compound & symmetry & system & functional & remark & formation energy [eV] \\
\hline
trigonal MoP & P3m1 & neutral vacancy on the P sublattice, 36-atom cell, P-rich & LDA & doubtful: it includes the strain energy of another functional's geometry & 3.8 \\
orthorhombic BP & Imm2 & neutral Li in an interstitial position, under -1.2% of biaxial strain in the (110) plane, 32-atom cell, B-rich & GGA-PBEsol & doubtful & 1.9 \\